DFT results

Calculations on CrRuP (space group #62) (at p = 5 GPa) with PBEsol yield a largest local spin magnetic moment μ_spin of 2.233 Bohr magnetons and a median optical excitation energy of 1.405 eV.
Calculations on LiMn3O6 (space group #12) with TASK yield a largest local spin magnetic moment μ_spin of 3.865 Bohr magnetons.
Calculations on Co2CrGaO6 (space group R3) (+1.6% biaxial strain in the (0001) plane) with PBEsol yield a largest local spin magnetic moment μ_spin of 2.557 Bohr magnetons, a median optical excitation energy of 1.334 eV, an energy difference ΔE with respect to the unstrained lattice of 5.205 meV/atom and an avg. in-plane stress (+ = tension) of 6.032 GPa.
Calculations on Sm2CN2O2 (space group #164) with HSE06 yield a largest local spin magnetic moment μ_spin of 4.888 Bohr magnetons.